[DFT-r2SCAN] Ho3CrO6 (space group R-3): phonon mean-free-path at a normalised accumulated thermal conductivity of 0.5 at room temperature (Peierls–Boltzmann equation, r²SCAN) = 165.7 nm, four-phonon scattering rate of heat-carrying phonons normalized to their total rate at room temperature (Boltzmann equation, r2SCAN functional) = 2.1 %